DFT results

TaCoB2 [Pnma] by r2SCAN meta-GGA → incompressibility 314 GPa
Hf2NiSi2 [C2/m] by r2SCAN meta-GGA → incompressibility 176 GPa
Cu2IrO5 [C2/c] by r2SCAN meta-GGA → incompressibility 157 GPa
MgSc2Si2 [P4/mbm] by r2SCAN meta-GGA → incompressibility 91 GPa
AuSi [Pnma] by r²SCAN+rVV10 → incompressibility 101 GPa
SSeSr2 [R-3m] by r2SCAN meta-GGA → incompressibility 48 GPa
nickel tantalate [P-1] by r²SCAN+U → incompressibility 96 GPa
Bi2K4O5 [P-1] by r2SCAN meta-GGA → incompressibility 31 GPa